DFT results

At the r2SCAN+rVV10 level, wz-ZnO with a cation-site Be concentration of 25% (single-domain, fully relaxed Zn$_{36}$Be$_{12}$O$_{48}$ supercell, one special quasi-random structure) (remark: not checked against measurements) shows an elastic stiffness coefficient c11 (Voigt notation) of 245 GPa, an elastic stiffness coefficient c12 (Voigt notation) of 134 GPa, an elastic stiffness coefficient c13 (Voigt notation) of 116 GPa, an elastic stiffness coefficient c33 (Voigt notation) of 252 GPa and an elastic stiffness coefficient c44 (Voigt notation) of 51 GPa.

At the r2SCAN level, w-Al$_{0.67}$Sc$_{0.33}$N with 4.17% of the anion sites occupied by C and 4.17% by O (single-domain, fully relaxed Al$_{32}$Sc$_{16}$C$_{2}$N$_{44}$O$_{2}$ supercell, one special quasi-random structure) (remark: not checked against measurements) shows an elastic stiffness coefficient c11 (Voigt notation) of 309 GPa, an elastic stiffness coefficient c12 (Voigt notation) of 152 GPa, an elastic stiffness coefficient c13 (Voigt notation) of 127 GPa, an elastic stiffness coefficient c33 (Voigt notation) of 214 GPa and an elastic stiffness coefficient c44 (Voigt notation) of 105 GPa.

According to LDA, wz-Al$_{0.83}$Sc$_{0.17}$N with a cation-site In concentration of 12.5% (single-domain, fully relaxed Al$_{34}$Sc$_{8}$In$_{6}$N$_{48}$ supercell, one special quasi-random structure) (remark: not checked against measurements) has an elastic stiffness coefficient c11 (Voigt notation) of 319 GPa, an elastic stiffness coefficient c12 (Voigt notation) of 146 GPa, an elastic stiffness coefficient c13 (Voigt notation) of 127 GPa, an elastic stiffness coefficient c33 (Voigt notation) of 270 GPa and an elastic stiffness coefficient c44 (Voigt notation) of 92 GPa.

At the r2SCAN+rVV10 level, cation-deficient wurtzite Zn$_{0.67}$Mg$_{0.33}$O with 6.25% of cation sites vacant to compensate Al on 12.5% of cation sites (single-domain, fully relaxed Zn$_{23}$Mg$_{16}$Al$_{6}$O$_{48}$ supercell, one special quasi-random structure) (remark: not checked against measurements) shows an elastic stiffness coefficient c11 (Voigt notation) of 191 GPa, an elastic stiffness coefficient c12 (Voigt notation) of 109 GPa, an elastic stiffness coefficient c13 (Voigt notation) of 93 GPa, an elastic stiffness coefficient c33 (Voigt notation) of 155 GPa and an elastic stiffness coefficient c44 (Voigt notation) of 43 GPa.

According to PBEsol, polar orthorhombic ZrO$_{2}$ (space group Pca2_1) with 12.5% of the cations replaced by Nb and 6.25% of the anions replaced by N (no applied stress, random alloy modelled by one Zr$_{28}$Nb$_{4}$O$_{60}$N$_{4}$ SQS, single-domain, axis convention: 1 the longest axis, 3 parallel to P on the fluorite-referenced branch) (remark: not checked against measurements) has an elastic stiffness coefficient c11 (Voigt notation) of 365 GPa, an elastic stiffness coefficient c22 (Voigt notation) of 378 GPa, an elastic stiffness coefficient c33 (Voigt notation) of 374 GPa, an elastic stiffness coefficient c23 (Voigt notation) of 130 GPa, an elastic stiffness coefficient c13 (Voigt notation) of 112 GPa and an elastic stiffness coefficient c12 (Voigt notation) of 141 GPa.

At the r2SCAN+rVV10 level, polar orthorhombic (Pca21) ZrO2 with Ge on 6.25% of the cation sites and uncompensated vacancies on 3.12% of the O sites (stress-free, one quasi-random Zr30Ge2O62 cell, single domain, axis 1 the long one and 3 along the polarization as counted from fluorite) (remark: not checked against measurements) shows an elastic stiffness coefficient c11 (Voigt notation) of 312 GPa, an elastic stiffness coefficient c22 (Voigt notation) of 328 GPa, an elastic stiffness coefficient c33 (Voigt notation) of 312 GPa, an elastic stiffness coefficient c23 (Voigt notation) of 97 GPa, an elastic stiffness coefficient c13 (Voigt notation) of 77 GPa and an elastic stiffness coefficient c12 (Voigt notation) of 108 GPa.

According to PBEsol, wz-ZnO with a cation-site Mg concentration of 16.7% ((0001)-oriented film at 0% biaxial strain, single Zn$_{40}$Mg$_{8}$O$_{48}$ special quasirandom structure, monodomain) (remark: not checked against measurements) has an elastic stiffness coefficient c11 (Voigt notation) of 200 GPa, an elastic stiffness coefficient c12 (Voigt notation) of 120 GPa, an elastic stiffness coefficient c13 (Voigt notation) of 106 GPa, an elastic stiffness coefficient c33 (Voigt notation) of 204 GPa and an elastic stiffness coefficient c44 (Voigt notation) of 38 GPa.

According to r2SCAN, polar orthorhombic HfO$_{2}$ (space group Pca2_1) with 6.25% of the cations replaced by Y and 3.12% of the anions replaced by F (no applied stress, random alloy modelled by one Hf$_{30}$Y$_{2}$O$_{62}$F$_{2}$ SQS, single-domain, axis convention: 1 the longest axis, 3 parallel to P on the fluorite-referenced branch) (remark: not checked against measurements) has an elastic stiffness coefficient c11 (Voigt notation) of 370 GPa, an elastic stiffness coefficient c22 (Voigt notation) of 402 GPa, an elastic stiffness coefficient c33 (Voigt notation) of 397 GPa, an elastic stiffness coefficient c23 (Voigt notation) of 131 GPa, an elastic stiffness coefficient c13 (Voigt notation) of 107 GPa and an elastic stiffness coefficient c12 (Voigt notation) of 142 GPa.

At the HSE06 level, wurtzite Zn0.67Mg0.33O with Al on 4.17% of the cation sites and compensating vacancies on 2.08% of the cation sites (stress-free, one quasi-random Zn29Mg16Al2O48 cell, single domain) (remark: not checked against measurements) shows an elastic stiffness coefficient c11 (Voigt notation) of 202 GPa, an elastic stiffness coefficient c12 (Voigt notation) of 108 GPa, an elastic stiffness coefficient c13 (Voigt notation) of 94 GPa, an elastic stiffness coefficient c33 (Voigt notation) of 185 GPa and an elastic stiffness coefficient c44 (Voigt notation) of 46 GPa.

At the HSE06 level, polar orthorhombic (space group No. 29) Hf$_{0.5}$Zr$_{0.5}$O$_{2}$ co-substituted with Gd (12.5% of cation sites) and Ti (6.25% of cation sites) plus compensating O-site vacancies (3.12% of O sites) (no applied stress, random alloy modelled by one Hf$_{13}$Zr$_{13}$Gd$_{4}$Ti$_{2}$O$_{62}$ SQS, single-domain, axis convention: 1 the longest axis, 3 parallel to P on the fluorite-referenced branch) (remark: not checked against measurements; the polar phase is strongly distorted) shows an elastic stiffness coefficient c11 (Voigt notation) of 341 GPa, an elastic stiffness coefficient c22 (Voigt notation) of 387 GPa, an elastic stiffness coefficient c33 (Voigt notation) of 389 GPa, an elastic stiffness coefficient c23 (Voigt notation) of 126 GPa, an elastic stiffness coefficient c13 (Voigt notation) of 104 GPa and an elastic stiffness coefficient c12 (Voigt notation) of 133 GPa.

According to PBEsol, wz-GaN with a cation-site Y concentration of 33.3% ((0001)-oriented film at +2% biaxial strain, single Ga$_{32}$Y$_{16}$N$_{48}$ special quasirandom structure, monodomain) (remark: not checked against measurements) has an elastic stiffness coefficient c11 (Voigt notation) of 214 GPa, an elastic stiffness coefficient c12 (Voigt notation) of 111 GPa, an elastic stiffness coefficient c13 (Voigt notation) of 104 GPa, an elastic stiffness coefficient c33 (Voigt notation) of 188 GPa and an elastic stiffness coefficient c44 (Voigt notation) of 69 GPa.

At the r2SCAN+rVV10 level, wurtzite GaN with 25% Mg and 12.5% Nb on the cation sublattice (single-domain, fully relaxed Ga$_{30}$Mg$_{12}$Nb$_{6}$N$_{48}$ supercell, one special quasi-random structure) (remark: not checked against measurements) shows an elastic stiffness coefficient c11 (Voigt notation) of 283 GPa, an elastic stiffness coefficient c12 (Voigt notation) of 124 GPa, an elastic stiffness coefficient c13 (Voigt notation) of 102 GPa, an elastic stiffness coefficient c33 (Voigt notation) of 260 GPa and an elastic stiffness coefficient c44 (Voigt notation) of 75 GPa.